Simulation summary

Within HSE06+D3(BJ), an N vacancy with added F near the interface of h-BN on monolayer MoS2 (1.8 Å into the h-BN from interface 1) (remark: one site in one model; its depth differs with its charge) is found to have a total spin magnetic moment (q = 0) of 0.00 Bohr magnetons, a distance from the F atom to its nearest bonded neighbor, B, in the 0 charge state of 1.348 Å and an atomic charge of F in the intrinsic atomic orbital basis, charge state 0 of -0.34 e.

Within r²SCAN with a full core hole, an O atom (of a hydroxyl; neighbours Ga at 1.94 Å (which has 4 O), Zn at 2.08 Å (4 O), Zn at 2.11 Å (4 O); H at 0.986 Å; 0.99 Å from the defect) at interstitial H (charge +1; as a hydroxyl; nearest metals Zn at 2.5 Å, Ga at 2.5 Å, Zn at 2.5 Å, Ga at 2.7 Å and Zn at 3.0 Å) in amorphous InGaZnO4 of low density (5.53 g/cm³) (1 eV broadening, energy scale calibrated to ZnO's measured peak) (remark: such values missed their lab check; a learned potential made the glass) is found to have an O K-edge onset energy (σ = 0.25 Mb) of 534.52 eV, a center of mass of the O K-edge XAS spectrum between 528 and 548 eV of 539.33 eV and an O K-edge absorption peak energy (single peak) of 537.4 eV.

gaseous Ru(C4H6)(CO)3 (name: (butadiene)tricarbonylruthenium) was studied in binary-encounter-Bethe (BEB) theory on G0W0 levels//ωB97X-D3(BJ) (remark: not checked against measurements), where its electron-impact ionization rate constant (Maxwellian EEDF, Te = 2 eV) equals 8.6e-16 m³/s, its electron-impact ionization rate constant (Maxwellian EEDF, Te = 3 eV) equals 5.9e-15 m³/s, its electron-impact ionization rate constant (Maxwellian EEDF, Te = 5 eV) equals 3.4e-14 m³/s and its electron-impact ionization rate constant (Maxwellian EEDF, Te = 10 eV) equals 1.7e-13 m³/s.

cyclo[C(O)CH2CH2CCHCH2CH2CH] adsorbed on Pt(111) was studied in r²SCAN+rVV10//rev-vdW-DF2 (remark: the same calculation in rev-vdW-DF2 missed its lab check), where its E_form (ref. H2O(g), CH4(g), H2(g)) equals 7.90 eV.

Mg at the Ga position paired with Al at the Ga position in β-Ga2O3 in C2/m (charge +1, spin 1, on the Ga site with 6 O at a mean 2.00 Å and the Ga site with 6 O at a mean 2.00 Å, about C1 symmetry, nucleus: Al with 6 O at 1.88 to 2.00 Å, part of the defect, 4.9 Å from the atom with the most spin) was studied in r²SCAN on HSE06 geometries, where its ²⁷Al nuclear quadrupole coupling constant (NQCC) equals 3.83 MHz and its spin-up minus spin-down electron count in the atom's Voronoi cell equals -0.007 electrons.

Within LC-ωPBE, a near-interface As dangling bond back-bonded to three Ga atoms in HfO2/GaAs(110) (1.2 Å into the GaAs from interface 2, the lower (110) face of GaAs against HfO2, total charge 0, reaction: As• + H2 → As-H + H) (remark: one path at one site in one model; the dangling bond's spin starts on another atom; not checked against measurements) is found to have a reaction energy at infinite separation of reactants and products of 1.37 eV.

Within ωB97X-D3(BJ), the transition state of the gas-phase silylation Pt(acac)2 + SiH2Cl2 → Pt(SiHCl2)(acac) + Hacac (singlet path, step 1 of 2; Hacac: acetylacetone (enol), acac: acetylacetonate) is found to have a r(H–O) for the bond made in the reaction of 2.43 Å and a H-O Mayer bond order (bond formed by the reaction) of 0.00.

Within r²SCAN+rVV10//rev-vdW-DF2, MoO2(acac)2 adsorbed on Mo(110) precovered with 9.1 NH per nm² (1.75 nm² cell, acac: acetylacetonate) (remark: the same calculation in rev-vdW-DF2 missed its lab check on clean surfaces; the layer rearranges into a higher form than its reference, and a lower one may exist; the layer has a lower arrangement that the search missed) is found to have an adsorbate binding energy (negative = attractive) of -5.52 eV.

One HCl molecule in glassy TiSi2O6 (most stable location in one simulation box, center-to-nearest-atom distance in undisturbed glass: 2.75 Å, shortest contact: H···O 1.65 Å) was studied in rev-vdW-DF2 on r²SCAN+rVV10 geometries (remark: not checked against measurements; a learned potential made the glass; bonds of the glass change; for the intact gas, which may also react with the glass), where its E(host + dissolved gas) − E(host) − E(free gas) equals -0.48 eV.

Within r²SCAN, Mg diffusion in bulk hcp Ru (remark: this method missed its lab check) is found to have a relative stability of substitutional Mg (energy above the lowest-energy Mg state there) of 0.00 eV and an energy of the Mg–vacancy pair on the Ru lattice sites above the Mg ground-state configuration there of 2.55 eV.

polar orthorhombic Hf0.5Zr0.5O2 (space group 29) with a cation-site Ce fraction of 12.5% ((001)-oriented film at 0% epitaxial strain, biaxial, one Hf14Zr14Ce4O64 special quasirandom structure, uniform switching in which polar layers become spacers and vice versa) was studied in GGA-PBEsol (remark: not checked against measurements), where its energy barrier to polarisation reversal, ΔEb equals 37.6 meV per formula unit, its ΔE between final and initial polarization states, E_final − E_initial, with dopants kept on their original sites equals 4.8 meV per formula unit and its Ps along c (ΔP/2) equals 48.0 μC/cm².

Al on Y's site next to interstitial O in cubic Y2O3 in Ia-3 (charge +2, C1 symmetry, local vibrational mode: the 3rd highest of 3) was studied in r²SCAN (remark: its lab check passed, but had no case like this; may lie within the host's longitudinal optical band), where its harmonic ¹⁶O → ¹⁸O isotope shift for the defect O atom equals -6.2 1/cm.

An O atom (bonded to 3 In and 1 Ga; 3.35 Å from the defect) at an O vacancy (charge +2; the missing O was bonded to 2 In and 1 Ga; nearest metals In at 2.3 Å, Ga at 2.3 Å, In at 2.4 Å, Ga at 3.2 Å and In at 3.4 Å) in amorphous ternary oxide containing indium and gallium in a mole ratio of 3 to 1 was studied in LAK on r²SCAN geometries (remark: such values missed their lab check; a learned potential made the glass; includes a lasting rearrangement of the glass), where its ¹⁷O C_Q equals -2.80 MHz.

Within PBEsol ΔSCF on r²SCAN+rVV10 geometries, a C atom (in C2H7NSi; bonded to 3 H and N; one of 2 alike) of the adsorbed product of the step N-SiH(NMe2)2* + H → N-SiH(NMe2)* + HNMe2 (earlier: SiH(NMe2)3 binds at N-H and loses NMe2 as HNMe2) on Si3N4(0001) (β phase, NH2: 6.0 nm⁻², NH: 6.0 nm⁻²) (at a coverage of 0.67/nm²) (remark: its lab check passed, but had no case like this; the product may have lower forms) is found to have a binding energy Eb of the carbon 1s level with respect to the vacuum level of the surface without adsorbates (calibrated to one measured line) of 290.02 eV.

An In atom (bonded to 6 O; 3.33 Å from the defect) at an O vacancy with one H 3.5 Å away (charge -1; as H on metal; the missing O was bonded to 1 Ga and 3 Zn; the metals nearest to the vacant site are Zn at 1.5 Å, Ga at 1.7 Å, Zn at 2.0 Å, In at 3.3 Å and Ga at 3.5 Å) in a-InGaZnO (In:Ga:Zn = 3:2:1) was studied in r²SCAN (remark: not checked against measurements; a learned potential made the glass; metals trap two of the electrons, and in HSE06 such forms are almost never as stable as charge +1; without the cell's charged background, about 0.2 eV higher per unit of positive charge; with the core hole its sign may differ), where its In 1s binding energy shift without final-state effects, relative to the In average in the defect-free film equals 0.24 eV and its initial-state contribution to the In 1s binding energy shift, referenced to the same atom with no defect present equals 0.22 eV.

non-crystalline Ni2Si (melt-quenched, spin-polarised run started ferromagnetic) was studied in GGA-PBEsol (remark: a learned potential made the glass), where its mass density equals 7.35 g/cm^3 and its volume change from the Pnma crystal with as many atoms (uncertain by 0.5 points or more) equals 3.5 %.

Within ωB97M(2) with measured sublimation enthalpies and rev-vdW-DF2's formation energy of the solid, the reaction Ru(C6H6)(chd)(g) + Al(CH3)3(g) → RuAl(s) + 37/18 C6H6(g) + 8/3 CH4(g) (chd: 1,3-cyclohexadiene) (remark: the same calculation in ωB97M-V missed its lab check) is found to have an enthalpy of reaction at 298 K of -3.13 eV.

Within ωB97M-V//ωB97X-D3(BJ), the gas-phase dissociative ionization PH2(hmds) + e⁻ → PH2 + hmds⁺ (rearranged) + 2 e⁻ (hmds: bis(trimethylsilyl)amido) (remark: not checked against measurements) is found to have a thermodynamic threshold energy at 0 K of 9.00 eV.

Within LC-ωPBE-D3(BJ)/SMD//B3LYP-D4, oxidation by aqueous peracetic acid (PAA) of the Si-H bond in silicon modeled as a SiH(SiH3)(OH)-H cluster (microsolvated by 3 additional waters, etchant at 1 mol L⁻¹, alternative to the lowest-energy path found, oxidation in a single step) (remark: this method missed its lab check) is found to have an overall free-energy barrier ΔG‡ (25 °C, largest climb from the reactants or any earlier minimum) of 155.4 kJ/mol.

a vacant oxygen site near the boundary between amorphous SiO2 and the (010) face of β-phase Ga2O3 (1.5 Å into the amorphous SiO2 from interface 1, at a site bonded to 2 Si, Fermi level at the VBM of β-Ga2O3, against O2 molecules) was studied in HSE06 (remark: one site in one model; includes a wider rearrangement of the stack; not checked against measurements), where its formation energy, charge state +2 equals 1.45 eV and its formation energy, charge state +1 equals 4.41 eV.

Within r²SCAN+rVV10, the reaction Si-O + NH3 → Si-NH2 + H-O of one molecule with one Si-O bond in glassy La2Si2O7 (at the TS of a bond of 1.61 Å taken as typical, attacked Si having 4 O neighbours, leaving O having 1 Si and 2 La neighbours at 95° and 139° from the bond) (remark: a learned potential made the glass; other bonds change too; the attacked bond doesn't fully break) is found to have an atoms-in-molecules (AIM) charge on the Si undergoing attack of 3.20 e, a QTAIM charge of the leaving O atom of -1.47 e, a Bader charge of the nitrogen from the molecule of -1.44 e and a Bader effective charge of the H atom that undergoes transfer of 0.55 e.

N at the O position in tetragonal rutile SnO2 (M_tot = 1 μ_B at q = 0, M_tot = 0 μ_B at q = -1) was studied in HISS, where its mass-weighted displacement ΔQ between charge states 0 and -1 equals 2.42 amu^½ Å and its maximum displacement of any atom between the q = 0 and q = -1 geometries equals 0.13 Å.

Within HSE06, Zr at the Al position in InAl3As4 in P-43m (ordered alloy) (remark: this method missed its lab check on levels) is found to have a zero-phonon energy for hole capture at a centre of charge 0 of 1.33 eV, a Franck-Condon shift dFC for capture of a hole by a center of charge 0 of 0.13 eV, an emission maximum assuming radiative hole capture by a center of charge 0 of 1.20 eV and a 300 K emission peak width (FWHM) for capture of a VBM hole by the 0 charge state of 0.19 eV.

Within r²SCAN, α-Ga2O3 (R-3c) doped with Si on 1.56% of the Ga sites (6.5×10²⁰ cm⁻³) (periodic charge-neutral doping, pristine r2SCAN lattice constants, SOC not included) (remark: not checked against measurements) is found to have a scattering potential of the dopant for conduction electrons (product of cell volume and r.m.s. matrix element, wave vector change 0.59 Å⁻¹, 1.04 eV from the band edge) of 12 eV Å³.

an antiparallel bilayer of CdI2-type ZnCl2 on PtS2 sliding from AbC AcB to AbC BaC stacking (sites lettered from the bottom, anions in capitals, strained to a common lattice) was studied in rev-vdW-DF2 (remark: not checked against measurements; this method probably binds layers somewhat too strongly), where its Eb (AbC AcB stacking) equals 15.01 meV Å⁻², its ΔE_slide out of the AbC AcB stacking configuration equals 12.67 meV per unit cell, its areal energy barrier to sliding, leaving the AbC AcB stacking configuration equals 1.162 meV Å⁻² and its ΔE_slide out of the AbC BaC stacking configuration equals 12.09 meV per unit cell.

gaseous GeF2(NH2) (name: amidodifluorogermanium) was studied in binary-encounter-Bethe (BEB) theory on G0W0 levels//ωB97X-D3(BJ) (remark: this method missed its lab check), where its peak electron-impact total ionization cross section (TICS) equals 7.91 Å².

Within rev-vdW-DF2//r²SCAN+rVV10, the reaction O-H* + TaCl5 → O-TaCl4* + HCl (first ligand exchange) on hydroxyl-covered (0001) face of hexagonal La2O3 with an areal density of 10.0 OH nm⁻² (1.20 nm² surface cell) (remark: r2SCAN+rVV10 missed its lab check on barriers; a higher saddle may lie on the way; the saddle covers only a later part of the step; the saddle covers only part of the step; the saddle may be that of another motion) is found to have an activation energy of the reverse reaction starting from the adsorbed products of 0.06 eV.

Co on Ti's site in tetragonal SrTiO3 in I4/mcm (charge -1, spin 2, about C1 symmetry, nucleus: O with 1 Ti at 1.87 Å, 1 Co at 2.01 Å and 4 Sr at 2.68 to 2.80 Å, 2.01 Å from the atom with the most spin, mean of 4 alike) was studied in HSE06 (remark: the ground state is unsure; some of the distortion may be the host's own), where its oxygen-17 hyperfine interaction tensor eigenvalue closest to zero equals -11.3 MHz, its oxygen-17 hyperfine interaction tensor eigenvalue with the middle absolute value equals -13.5 MHz, its principal component of A(¹⁷O) with the largest absolute value equals -22.0 MHz and its core contribution to the ¹⁷O Fermi contact term equals 2.78 MHz.

Within r²SCAN+rVV10, the etch reaction ScF3(s) + 3 CH3SH(g) → Sc(SCH3)3(g) + 3 HF(g) of bulk ScF3 in Pm-3m is found to have an overall reaction energy, normalised to the number of atoms removed of 6.56 eV.

Y at the Cu(111)/Ta2N(0001) coincidence interface (trigonal Ta2N, Ta-terminated) (most favorable segregation site, 1 solute per 0.72 nm², supercell with 13:9 surface cells, rotation angle 13.9°, in-plane strains in Ta2N of -1.2% and -1.2%) was studied in r²SCAN (remark: an idealized interface, with no sites tried inside the Ta2N), where its shortest Y-Cu distance from the solute equals 2.57 Å, its atoms-in-molecules (AIM) charge of the Y solute atom equals 1.54 e, its Hirshfeld-partitioned magnetic moment of solute Y equals 0.00 Bohr magnetons and its Voronoi volume of the Y solute equals 14.1 Å3.

an O vacancy near the interface of SiO2 on relaxed Si0.5Ge0.5(001) (0.1 Å into the Si0.5Ge0.5 from interface 1, total charge 0, reaction: Si-Si + H2 → Si-H + H-Si) was studied in HSE06 (remark: one path at one site in one model; not checked against measurements), where its relative energy of the transition state (zero: separated neutral site and H2 gas molecule) equals 2.29 eV and its formation energy of the final state from the neutral site and gas-phase H2 equals 0.50 eV.

Within harmonic transition-state theory on r²SCAN+rVV10//rev-vdW-DF2, the reaction Ir(MeCp)(chd)* + O* → Ir(cyclo[C(CH2)CHCHCHCH])(chd)* + OH* on Ir(100) (chd: 1,3-cyclohexadiene) (remark: the same calculation in rev-vdW-DF2 missed its lab check on barriers; an adsorbate's ring lies on the surface, and has nearly left its metal) is found to have a log₁₀(k1/s⁻¹), forward step, per site with θ = 1 for each adsorbed reactant, T = 200 °C of 3.9, a log₁₀(k1/s⁻¹), forward step, per site with θ = 1 for each adsorbed reactant, T = 300 °C of 5.5, a log₁₀(k1/s⁻¹), forward step, per site with θ = 1 for each adsorbed reactant, T = 400 °C of 6.5 and a log10 of the site-normalized backward rate constant in s⁻¹ at unit coverages, 300 °C of -9.3.